| crystal | symmetry | method | result |
|---|---|---|---|
| monoclinic NpSe2Br2 | C2/m | r2SCAN+rVV10 | exfoliation energy per unit area 13.7 meV/Å²; E_exf 65 meV atom⁻¹; ionisation energy of the monolayer 6.22 eV |
| trigonal Sc4C2F3 | P-3m1 | r2SCAN+rVV10 | exfoliation energy per unit area 18.8 meV/Å²; E_exf 19 meV atom⁻¹; exfoliation energy from a more stable stacking 29.1 meV/Å²; Fermi-level DOS of the isolated layer 0.30 per eV per atom; work function of the layer 3.68 eV |
| monoclinic PbInS2Br | P21/m | r2SCAN+rVV10 | exfoliation energy per unit area 21.1 meV/Å²; E_exf 94 meV atom⁻¹; ionisation energy of the monolayer 6.33 eV |
| rhombohedral AlSbO3 | R-3 | r2SCAN+rVV10 | exfoliation energy per unit area 15.3 meV/Å²; E_exf 31 meV atom⁻¹; ionisation energy of the monolayer 5.65 eV |
| rhombohedral TiSb3S8 | R-3m | r2SCAN+rVV10 | exfoliation energy per unit area 16.9 meV/Å²; E_exf 65 meV atom⁻¹; Fermi-level DOS of the isolated layer 0.25 per eV per atom; work function of the layer 5.76 eV; layer thickness z_max − z_min from atomic coordinates 3.10 angstrom |
| Ag(AsF6)2 | P-1 | r2SCAN+rVV10 | exfoliation energy per unit area 14.4 meV/Å²; E_exf 23 meV atom⁻¹; ionisation energy of the monolayer 10.42 eV; monolayer electron affinity 9.26 eV; net magnetisation M of the isolated layer 1 μB per formula unit |
| monoclinic Ta2Te3 | P21/m | r2SCAN+rVV10 | exfoliation energy per unit area 23.3 meV/Å²; E_exf 85 meV atom⁻¹; Fermi-level DOS of the isolated layer 0.25 per eV per atom; monolayer band overlap 0.14 eV; work function of the layer 4.53 eV |
| Gd2SBr2 | R-3m | r2SCAN+rVV10 | exfoliation energy per unit area 14.5 meV/Å²; E_exf 40 meV atom⁻¹; Fermi-level DOS of the isolated layer 0.22 per eV per atom; monolayer band overlap 0.20 eV; work function of the layer 3.94 eV |
| orthorhombic ordered SnSe0.5S1.5 | Pmn21 | r2SCAN+rVV10 | exfoliation energy per unit area 16.1 meV/Å²; E_exf 64 meV atom⁻¹; electrostatic potential step across the monolayer 0.18 eV |
| SiP2S6 | R3 | r2SCAN+rVV10 | exfoliation energy per unit area 17.4 meV/Å²; E_exf 57 meV atom⁻¹; ionisation energy of the monolayer 6.40 eV; monolayer electron affinity 4.20 eV |
| TaTeS | P21/m | r2SCAN+rVV10 | exfoliation energy per unit area 19.7 meV/Å²; E_exf 71 meV atom⁻¹; exfoliation energy from a more stable stacking 23.3 meV/Å²; Fermi-level DOS of the isolated layer 0.35 per eV per atom; work function of the layer 4.69 eV |
| Ti2Se3S | P-3m1 | r2SCAN+rVV10 | exfoliation energy per unit area 21.4 meV/Å²; E_exf 76 meV atom⁻¹; work function of the layer 5.56 eV; layer thickness z_max − z_min from atomic coordinates 3.09 angstrom; strain ε of the layer when freed from the bulk 0.0 % |
| rhombohedral Ba2MgPd | R3m | r2SCAN+rVV10 | exfoliation energy per unit area 33.8 meV/Å²; E_exf 159 meV atom⁻¹; Fermi-level DOS of the isolated layer 0.72 per eV per atom; work function of the layer 2.62 eV; layer thickness z_max − z_min from atomic coordinates 4.45 angstrom |
| orthorhombic yttrium tritelluride | Cmcm | r2SCAN+rVV10 | exfoliation energy per unit area 23.0 meV/Å²; E_exf 54 meV atom⁻¹; Fermi-level DOS of the isolated layer 0.19 per eV per atom; work function of the layer 4.96 eV; layer thickness z_max − z_min from atomic coordinates 9.13 angstrom |
| rhombohedral BaGa2Br6 | R3 | r2SCAN+rVV10 | exfoliation energy per unit area 9.8 meV/Å²; E_exf 47 meV atom⁻¹; ionisation energy of the monolayer 7.03 eV; monolayer electron affinity 3.15 eV |
| trigonal La6Co2Ir | P-31m | r2SCAN+rVV10 | exfoliation energy per unit area 50.9 meV/Å²; E_exf 246 meV atom⁻¹; exfoliation energy from a more stable stacking 56.4 meV/Å²; Fermi-level DOS of the isolated layer 0.79 per eV per atom; work function of the layer 2.69 eV |